1. Nb (Im-3m), dissolved Ca: PBEsol on r²SCAN geometries (remark: the same calculation in r2SCAN missed its lab check on differences between solutes) equilibrium Ea for diffusion via vacancies, from the ground-state site 2.81 eV